SevenNet-l3i5 (machine-learned potential) gives Co₂PtPd intermetallic (space group P4/nmm) a volume of 13.4 Å³ per atom. PBEsol predicts that the cadmium zinc selenide Cd₂Zn₃Se₅ (space group I4̄m2) has a volume of 24.5 Å³ per atom.